Calculated properties

Q: What does DFT-r2SCAN give for Mn-doped Si (Fd-3m, 3.9×10²⁰ cm⁻³, 0.781 at.% substitutional Mn) (periodic dopants in charge state q = 0, undoped lattice parameters from r2SCAN)?
A: The ⟨Δa/a⟩ expected on full cell relaxation is 0.044 % and the fractional lattice constant change divided by dopant number density is 1.15 Å^3.

Q: What does DFT-r2SCAN give for Be-doped Si (Fd-3m, 3.12 at.% substitutional Be, 1.5×10²¹ cm⁻³) (periodic dopants in charge state q = 0, undoped lattice parameters from r2SCAN)?
A: The ⟨Δa/a⟩ expected on full cell relaxation is -0.332 % and the fractional lattice constant change divided by dopant number density is -2.14 Å^3.

Task: estimate the DFT-r2SCAN result for AlP (F-43m) with Zn on 6.25% of the Al sites (1.5×10²¹ cm⁻³) (periodic array of neutral dopants, at the undoped r2SCAN lattice) (remark: not checked against measurements).
Answer: ⟨Δa/a⟩ expected on full cell relaxation -0.038 %, fractional lattice constant change divided by dopant number density -0.25 Å^3 and calculated change in Eg due only to the lattice strain from the dopants -0.002 eV

Task: estimate the r2SCAN+rVV10 result for HfS2 (P-3m1) with P on 2.08% of the S sites (6.2×10²⁰ cm⁻³) (bulk layered phase, periodic dopants (q = 0), cell fixed to the undoped r2SCAN+rVV10 lattice) (remark: not checked against measurements).
Answer: ⟨Δa/a⟩ expected on full cell relaxation -0.066 %, c-axis lattice strain upon cell relaxation -0.452 %, in-plane lattice strain (⊥ c) on relaxing the cell 0.126 %, fractional lattice constant change divided by dopant number density -1.07 Å^3 and calculated change in Eg due only to the lattice strain from the dopants -0.012 eV